Crystal, Space group, System, Method, Remark, Surface energy γ [J/m²]
NaCl-type ThN(001) surface, -, 10.2 Å thick, DFT-r2SCAN, -, 1.21
RaAg2SnSe4, I222, "(001) surface, 8.5 Å film", HISS, doubtful: it includes the strain energy of another functional's geometry, 0.24
fergusonite LuNbO4(110) surface, -, 14.0 Å thick, DFT-HSE06, -, 1.11
Ti6Ni2N(100) surface, C2/m, 10.1 Å thick, DFT (LDA), doubtful: it includes the strain energy of another functional's geometry, 2.77
RuPd5GeSi2(110) surface, Amm2, 5.2 Å thick, r2SCAN+SOC, doubtful: it includes the strain energy of another functional's geometry, 1.59
Cs2Hg3Ge2S8(001) surface, P-1, 8.5 Å thick, TM, doubtful: it includes the strain energy of another functional's geometry, 0.37
Rb2CuTaSe4(010) surface, Fddd, 10.4 Å thick, DFT-HSE06, -, 0.22
BaAgSbSe3(010) surface, P21/m, 12.7 Å thick, DFT-PBEsol, -, 0.47
Sc3RhPd2Ga3(10-10) surface, P-62m, 12.6 Å thick, DFT-r2SCAN, -, 1.70
wurtzite CdTe(10-10) surface, -, 4.0 Å thick, r2SCAN+rVV10, doubtful: it includes the strain energy of another functional's geometry, 0.30
HfPd2P2, P-3m1, "(11-20) surface, 3.9 Å film", DFT (LDA), doubtful: it includes the strain energy of another functional's geometry, 1.45
V3Se4(010) surface, C2/m, 8.3 Å thick, DFT-HSE06, not the ground state; doubtful: it includes the strain energy of another functional's geometry, 0.36
LaIrPtSi2(100) surface, P4/nmm, 4.2 Å thick, N12-SX, doubtful: it includes the strain energy of another functional's geometry, 1.96
SnZnO2(001) surface, P-1, 22.2 Å thick, DFT (LDA), doubtful: it includes the strain energy of another functional's geometry, 0.44
La2AuGe(110) surface, P4/mmm, 7.7 Å thick, DFT-PBEsol, -, 0.82
CaIrInGa2Al(001) surface, Pmma, 21.3 Å thick, DFT-HSE06, doubtful: it includes the strain energy of another functional's geometry, 1.10
BeCN2(100) surface, I-4m2, 8.9 Å thick, DFT-PBEsol, -, 0.50
Fr2NiCl6(110) surface, Fm-3m, 10.9 Å thick, DFT-HSE06, -, 0.10
Rh4Zn3Sb(100) surface, I4/mmm, 8.6 Å thick, DFT-r2SCAN, -, 1.55
Pd4AuSn(100) surface, C2/m, 12.5 Å thick, PET-OMAD-S (machine-learned potential), -, 1.60
Fe2Ge(001) surface, I4/mmm, 11.6 Å thick, DFT-PBEsol, -, 2.70
InAl4As2Sb3(010) surface, Cm, 6.4 Å thick, r2SCAN+SOC, doubtful: it includes the strain energy of another functional's geometry, 0.65
ordered Mg0.5Zn0.5Se(010) surface, Pmc21, 21.3 Å thick, HSEsol, doubtful: it includes the strain energy of another functional's geometry, 0.48
HfZr4C4N(110) surface, I4/mmm, 9.3 Å thick, r2SCAN+SOC, doubtful: it includes the strain energy of another functional's geometry, 1.66
Ca2Ir2Ni, Immm, "(100) surface, 8.7 Å film", DFT-r2SCAN, -, 1.46
Sr4HgPb2, R-3m, "(10-11) surface, 9.6 Å film", DFT-r2SCAN, -, 0.76
Rb2KOCl(100) surface, Cmcm, 8.2 Å thick, r2SCAN+D4, -, 0.37
BaCuSbSe3(010) surface, P21/m, 8.2 Å thick, DFT (LDA), doubtful: it includes the strain energy of another functional's geometry, 0.52
BaHfAs2(11-20) surface, R-3m, 8.0 Å thick, HISS+SOC, doubtful: it includes the strain energy of another functional's geometry, 0.76
B2 ScIr, Pm-3m, "(110) surface, 11.3 Å film", rVV10, doubtful: it includes the strain energy of another functional's geometry, 1.96
Co3CuAl2(110) surface, P4mm, 3.9 Å thick, PET-OMat-S (machine-learned potential), -, 1.68
InGa3PAs3(010) surface, P1, 4.0 Å thick, optPBE-vdW, doubtful: it includes the strain energy of another functional's geometry, 0.53